Calculated properties

Calculations on migration of the Li vacancy in rock-salt LiH (q = -1) with CCSD(T) embedded in RPA+ yield a migration barrier (one hop, over the shortest distance, 2.83 Å) of 0.55 eV. Calculations on Biᵢ diffusion in rhombohedral Bi₂Se₃ (ion charge: 3, path: the easiest) with HSE06 on a learned potential's paths yield a migration barrier of 1.06 eV. With RPA+ on r2SCAN's orbitals, we obtain for Niᵢ diffusion in α-quartz GeO₂ (q = +2, unpaired electrons: 2) (remark: this method missed its lab check) a migration barrier (along [0 0 1]) of 0.13 eV. Calculations on Srᵢ diffusion in Sr₅NbN₅ (strontium niobium nitride) in Pbcm, orthorhombic (ion charge: 2, path: the easiest) with HSE06 on a learned potential's paths yield a migration barrier of 0.16 eV.